crystal; symmetry; system; method; remark; result; expt.
scandium nickel phosphide (ScNiP); #62; -; GGA-PBEsol; -; density of states within about 0.4 eV of the Fermi level 0.277 states/eV per atom; -
lanthanum rhodium cobalt boride (La2Rh3Co2B4); #69; neutral antisite boron on the cobalt sublattice, supercell of 33 atoms; r2SCAN meta-GGA; -; "mean outward shift of the defect site's first shell of neighbours -0.102 Å; largest shift of a host atom 0.108 Å"; -
intermetallic Ta5Mo4; #139; -; r2SCAN meta-GGA; -; volume 17 Å³ per atom; -
Se5SnTe5Zr4; #156; phosphorus dopant on a selenium site (site 5 of 5), 1-in-20 replacement; rVV10; -; density of states within about 0.4 eV of the Fermi level 0.327 states/eV per atom; -
scandium tantalum niobium carbide (ScTa11Nb20C16); #156; -; r2SCAN-L; -; density of states within about 0.4 eV of the Fermi level 0.424 states/eV per atom; -
intermetallic Sr5Al6; #187; neutral vacancy on the strontium sublattice (14-fold site), 33-atom cell, Al-rich growth conditions; r2SCAN meta-GGA; -; defect formation energy 1.1 eV; -
A15 SnV3; #223; -; HSE06 hybrid DFT; -; density of states within about 0.4 eV of the Fermi level 0.884 states/eV per atom; -
I2PdSe6; -; bismuth dopant on a selenium site (site 2 of 3) in a sheet, 1-in-24 replacement; DFT-LDA; doubtful: a missing or small moment may come from starting with too little spin, or none; work function 4.9 eV; -
calcium tin nitride (Ca4Sn2N); #141; phosphorus dopant on a nitrogen site, 1-in-4 replacement; GGA-PBEsol; -; substitution energy 0.9 eV; -
magnesium bismuth oxide (MgBiO3); #148; (11-20)-oriented surface, 5.6 Å slab; HISS+SOC; -; calculated band gap 3.6 eV; -
A15 AlNb3; -; ruthenium dopant on a niobium site, 1-in-24 replacement; mBEEF; doubtful: it includes the strain energy of another functional's geometry; substitution energy -0.9 eV; -
intermetallic NbPd2Al3; #123; -; MS-B86bl; -; density of states within about 0.4 eV of the Fermi level 0.361 states/eV per atom; -
strontium tin oxide (Sr2SnO4); #55; neutral strontium self-interstitial, 28-atom host supercell, chemical potentials taken from the elemental phases; PET-OMat-S (machine-learned potential); -; defect formation energy 3.1 eV; -
Y2ScGa9; P4/mmm; neutral Y vacancy, 48-atom cell; HISS; -; density of states within about 0.4 eV of the Fermi level 0.319 states/eV per atom; -
strontium cadmium oxide (Sr2CdO3); #71; (010)-oriented surface, 10.1 Å slab; GGA-PBEsol; -; ionization potential 4.0 eV; -
BaAg2SiSe2Te2; C2; (100) surface, 3.7 Å film; GGA-PBEsol; -; ionization potential 5.3 eV; -
Sn2Ge9Si; P3m1; Sb substituting for Ge (site 7 of 9), 1 in 36; r2SCAN meta-GGA; doubtful; substitution energy 0.6 eV; -
ordered CoGa0.75Al0.25; #123; (110)-oriented surface, 4.0 Å slab; DFT-LDA; -; calculated band gap 0.0 eV; -
intermetallic TaAu; #123; (110)-oriented surface, 12.2 Å slab; HSE06 hybrid DFT; -; work function 4.3 eV; -
intermetallic Mg7In; #187; tin dopant on a magnesium site (site 2 of 3), x_Sn = 1.59%; r2SCAN meta-GGA; -; density of states within about 0.4 eV of the Fermi level 0.392 states/eV per atom; -
Ti2Ru; I4/mmm; -; r2SCAN-L; -; density of states within about 0.4 eV of the Fermi level 1.020 states/eV per atom; -
barium gold germanide (BaAu6Ge); #166; (11-20)-oriented surface, 10.2 Å slab; TM; -; work function 4.5 eV; -
ordered ReS0.5Se1.5; #2; 2D slab, 2 layers thick; HISS; -; electron affinity 4.0 eV; -
WTi2Si2C5; R3m; neutral Si-on-W antisite, 40-atom cell; r2SCAN meta-GGA; -; "mean outward shift of the defect site's first shell of neighbours -0.160 Å; largest shift of a host atom 0.204 Å"; -
intermetallic ScZn2; #194; -; r2SCAN+rVV10; -; volume 16 Å³ per atom; -
Ca4Ag2Ga; R-3m; -; HSE06 hybrid DFT; -; density of states within about 0.2 eV of the Fermi level 0.465 states/eV per atom; -
potassium sodium aluminum phosphide (K2NaAlP2); #72; strontium dopant on a potassium site, 1-in-8 replacement; HSE06 hybrid DFT; doubtful: the moment doesn't fit the electron count, so bands are partly filled on this k-mesh; "calculated widest gap near the Fermi level 1.950 eV; calculated gap between filled and empty levels 0.000 eV; net spin moment of the cell 0.750 μB; largest spin moment on one atom 0.048 μB"; -
bismuth sulfide (Bi2S3); #2; -; optB88-vdW; -; "calculated widest gap near the Fermi level 0.702 eV; calculated gap between filled and empty levels 0.702 eV"; Bi2S3 (orthorhombic, Pnma): band gap 1.3 eV
IrPTe; #31; (010)-oriented surface, 19.6 Å slab; DFT-LDA; doubtful: it includes the strain energy of another functional's geometry; surface energy 1.6 J/m²; -
S2Se2SnTi; #164; -; DFT-LDA; -; calculated gap between filled and empty levels 0.000 eV; -
RbCo2Se2; I4/mmm; (101) surface, 3.7 Å film; r2SCAN meta-GGA; -; calculated band gap 0.0 eV; -
intermetallic VMnAl2; #216; (110)-oriented surface, 16.6 Å slab; HLE16; -; net moment 1.8 μB per atom; -